Computed values

Al on In's site next to Mo on In's site in bixbyite In2O3 (Ia-3) (charge +2, spin 1/2, on the In site with 6 O at a mean 2.18 Å and the In site with 6 O at a mean 2.19 Å, about C1 symmetry, nucleus: O with 1 Mo at 1.94 Å and 3 In at 2.28 to 2.38 Å, 1.94 Å from the atom with the most spin) was studied in DD-PBE0 on HSE06 geometries, where its ¹⁷O hyperfine coupling (A_xx + A_yy + A_zz)/3 equals -1.77 MHz, its axial component of the ¹⁷O hyperfine tensor, (A∥ − A_iso)/2 equals -7.58 MHz, its ¹⁷O quadrupolar coupling constant C_Q equals 2.41 MHz and its atomic spin population (Voronoi partitioning) equals 0.048 electrons. An oxygen vacancy neighboring substitutional scandium on the hafnium site in monoclinic hafnium(IV) oxide (P2_1/c, #14) (charge 0, spin 1/2, on the O site with 3 Hf at a mean 2.08 Å, about C1 symmetry, nucleus: O with 3 Hf at 2.05 to 2.11 Å, 2.11 Å from the atom with the most spin) was studied in PBEsol on HSE06 geometries, where its ¹⁷O hyperfine coupling (A_xx + A_yy + A_zz)/3 equals -4.12 MHz, its axial component of the ¹⁷O hyperfine tensor, (A∥ − A_iso)/2 equals -2.72 MHz and its atomic spin population (Voronoi partitioning) equals 0.047 electrons.